DFT results

Ba2Au4Ge5 [Fmmm] | r²SCAN | ΔH$_{f}$ -0.35 eV per atom